Simulation summary

formula, space group, case, functional, remark, result
Nb3In, P4/mmm, "Ga substituting for In, 1 in 8", DFT-PBEsol, -, electronic DOS in a window of about ±0.4 eV centered on the Fermi energy 0.659 states/eV per atom
Ta3BaK2O9, P-3m1, "Nb_Ta defect (site 2 of 2), substitution level 1/6", HISS, -, electronic DOS in a window of about ±0.4 eV centered on the Fermi energy 0.130 states/eV per atom
Mo2WZrS8, P-6m2, -, GFN1-xTB (tight binding), doubtful: the cell's symmetry or starting geometry may have kept it from a lower structure, electronic DOS in a window of about ±0.4 eV centered on the Fermi energy 0.194 states/eV per atom
Au3Ag3Pd2Hf4, I4mm, -, DFT-r2SCAN, -, electronic DOS in a window of about ±0.4 eV centered on the Fermi energy 0.341 states/eV per atom; excess enthalpy over a mechanical mixture of P4mm Hf2PdAu3 and P4mm Hf2PdAg3 -5.045 meV/atom
Y7RuI12, R-3, -, DFT-PBEsol, -, electronic DOS in a window of about ±0.4 eV centered on the Fermi energy 0.535 states/eV per atom; spin polarization ratio near the Fermi energy -5.86 %; largest atomic spin magnetic moment 0.057 Bohr magnetons
AgNi2PdSc4, R-3m, "neutral V_Ni defect, calculated in a cell of 32 atoms", vdW-DF3-opt2, -, electronic DOS in a window of about ±0.4 eV centered on the Fermi energy 0.811 states/eV per atom
Ni12Pd2Ge7, P-6, "neutral V_Ge defect (site 1 of 3), calculated in a cell of 42 atoms", DFT-r2SCAN, -, electronic DOS in a window of about ±0.4 eV centered on the Fermi energy 0.553 states/eV per atom
PbO2, Pnma, "Pt_Pb defect, substitution level 1/8", DFT-r2SCAN, "doubtful: the average over energy may be far from the value at the Fermi level itself, and can even change the other way", electronic DOS in a window of about ±0.4 eV centered on the Fermi energy 0.208 states/eV per atom
CaPt2Zn, C2/m, -, DFT-PBEsol, doubtful: it relaxed to a cell whose proportions differ from the given one's by over 8%, electronic DOS in a window of about ±0.4 eV centered on the Fermi energy 0.369 states/eV per atom
Mg9LaSc2, C2/m, "Ti substituting for Sc, 1 in 6", r2SCAN+D3(BJ), -, electronic DOS in a window of about ±0.4 eV centered on the Fermi energy 0.738 states/eV per atom; spin polarization ratio near the Fermi energy 7.06 %; total spin magnetic moment of the cell 4.374 Bohr magnetons; largest atomic spin magnetic moment 1.997 Bohr magnetons
AgLa6Mg5, Cmmm, "neutral V_La defect (14-fold site), calculated in a cell of 36 atoms", HSE12s, -, electronic DOS in a window of about ±0.4 eV centered on the Fermi energy 0.913 states/eV per atom
MgPd7Sb2As2, C2/m, "neutral B interstitial, 48-atom cell", HISS, -, electronic DOS in a window of about ±0.4 eV centered on the Fermi energy 0.313 states/eV per atom